DFT results

Q: What does r2SCAN give for osmium impurity atoms dissolved in ZrN (Fm-3m) (Δμi ≤ 0 and vacancy E_f ≥ 0 as the only bounds on the rich limits, no limits from other compounds) (remark: this method missed its lab check; this route is in doubt)?
A: The equilibrium activation energy of diffusion by Zr vacancies, from its most stable site (Zr-rich) is 5.78 eV and the equilibrium activation energy of diffusion by Zr vacancies, from its most stable site (N-rich) is 2.45 eV.

Q: What does r2SCAN give for dissolved Pd in ZrC (Fm-3m) (rich limits set by the pure elements or spontaneous vacancies, ignoring other compounds) (remark: this method missed its lab check; this route is in doubt)?
A: The equilibrium activation energy of diffusion by Zr vacancies, from its most stable site (Zr-rich) is 11.61 eV and the equilibrium activation energy of diffusion by Zr vacancies, from its most stable site (C-rich) is 8.19 eV.